Within DFT (PBEsol), Mg2PdZn (space group P4/mmm) is found to have a calculated energy band gap of 0.00 eV. Within HSEsol, ZnBi2GeO6 (space group R3) (in the ZnBi2SnO6 lattice) is found to have a calculated energy band gap of 4.13 eV. Within DFT (PBE), Ti3B2Si (space group P6_3/mmc) (+0.8% isotropic strain within the (0001) plane) is found to have a calculated energy band gap of 0.00 eV. CoMnO3 (space group R-3) was studied in LDA (VWN) (remark: not the ground state), where its calculated energy band gap equals 0.00 eV. Within PBEsol+D3(BJ), InAlAsSb (space group R3m) (in the InGaAsSb lattice) is found to have a calculated energy band gap of 0.21 eV. SrPbHf2O6 (space group Amm2) ([010] axis strained uniaxially by -0.8%) was studied in HSE06@PBE, where its calculated energy band gap equals 4.60 eV. CdZn5S6 (space group P3m1) (+3% isotropic strain within the (0001) plane) was studied in HSE06@PBE, where its calculated energy band gap equals 2.51 eV. Within HSE06@PBE, YLuSi2O7 (space group C2) (+0.75% uniaxial strain along [010]) is found to have a calculated energy band gap of 6.76 eV. Within rSCAN, TaSi2C3 (space group P3m1) (-2.4% biaxial strain in the (0001) plane, other dimensions held) is found to have a calculated energy band gap of 0.00 eV. ordered InSe0.625S0.375 (space group Cm) was studied in DFT-LDA, where its calculated energy band gap equals 0.39 eV. Within HSE03, Ga2InP2As (space group Imm2) is found to have a calculated energy band gap of 1.44 eV. Zr2SeTe3 (space group P3m1) (on the lattice of Mo2SeTe3) was studied in hybrid DFT (HSE06), where its calculated energy band gap equals 0.00 eV.